Simulation summary

When Zr2AlC (P63/mmc) is measured, the density is 5.3 g/cm³ (theoretical density from lattice parameters). Calculations on Zr$_2$AlC MAX phase (space group P6$_3$/mmc) with r²SCAN+rVV10 yield a density of 5.32 g/cm3, an energy relative to the most stable decomposition products of 52 meV per atom, a cohesive energy (E$_{coh}$) of 6.61 eV atom⁻¹ and a density of states at the Fermi level of 0.29 per eV per atom.

In experiments on Ba3UO6 (phase not stated), the formation enthalpy is -3210.4 kJ/mol (298.15 K, solution calorimetry). Calculations on Ba$_3$UO$_6$ (space group P2$_1$/c) with r2SCAN meta-GGA yield an E$_f$ of -3.29 eV atom⁻¹.

Calculations on HgIBr (space group Pmmn) with r²SCAN+rVV10 yield an energy relative to the most stable decomposition products of 26 meV per atom.

With r²SCAN, from the optical spectrum, we obtain for Pd2ZrIn (space group Fm-3m) a ħω_p (Drude) of 4.37 eV.

Calculations on Na$_3$Sr$_3$GaP$_4$ (space group P6$_3$mc) with r2SCAN meta-GGA yield an E$_f$ of -0.96 eV atom⁻¹.

With DFT (PBEsol), we obtain for LiLaTi2O6 (space group R3) a volume per atom of 11.2 Å³/atom.

With r2SCAN meta-GGA, we obtain for Mg$_2$PdB$_2$ (space group P-6m2) an E$_f$ of -0.29 eV atom⁻¹.

With r2SCAN meta-GGA, we obtain for KAlO2 (space group Pbca) a high-frequency relative permittivity of 2.59, a lowest optical phonon frequency of 22 cm-1, a highest zone-centre vibrational frequency including the LO shift of 932 cm-1 and a frequency of K vibrating in phase with its periodic images of 142 cm-1.

With r²SCAN+rVV10, we obtain for Ge7Sb2Se10 (space group R-3m) a magnetic moment of 0.00 μ_B/atom.

Calculations on NaSnP (space group R3m) with HSE06 hybrid DFT yield a calculated smallest direct gap of 1.90 eV.

Calculations on Ta$_3$O$_7$ (space group I-4m2) with r²SCAN+rVV10, from the optical spectrum yield a ħω_p (Drude) of 2.48 eV.

Calculations on Na$_2$SnCl$_4$ (space group Cmmm) with HSE06 hybrid DFT yield a calculated band gap of 3.81 eV.